* GdGe39SbTe8Se31 (P1): r2SCAN average volume per atom 26 A^3/atom
* Mg2Zn9GaSe12 (Pm): HSEsol magnetic moment 0.0 μ_B/atom
* FeCoAl2 (P4/mmm): r2SCAN average volume per atom 12 A^3/atom
* Li7AlNb2O10 (lithium aluminum niobium oxide) (P-1): r2SCAN average volume per atom 9 A^3/atom
* CsKBaO2 (P212121): HSE06+D3 average volume per atom 24 A^3/atom
* NiCuGe (nickel copper germanide) (P63/mmc): r2SCAN ΔHf -0.1 eV atom⁻¹
* Sc5O2N3(10-3) surface (C2/m): r2SCAN surface formation energy 1.4 J m⁻²
* La-Ir compound La2Ir (R-3m): revTPSS magnetic moment 0.0 μ_B/atom
* Ca-Zr-Bi compound Ca3Zr2Bi3 (P63/mcm): r2SCAN+rVV10 calculated VBM–CBM gap 0.0 eV
* NiScO3 (P21/c): r2SCAN mass density 5.29 g/cm^3, energy above the lowest-energy combination of other phases 20 meV per atom, energy of cohesion 5.87 eV atom⁻¹
* CsTaO3 (cesium tantalum oxide) (Fd-3m), (100) slab: HSE06, as a correction to r2SCAN+rVV10 ionization energy (HSE06) 6.86 eV, electron affinity (EA) from the HSE06 hybrid functional 2.27 eV
* Pm32PN31 (Cm): r2SCAN average volume per atom 17 A^3/atom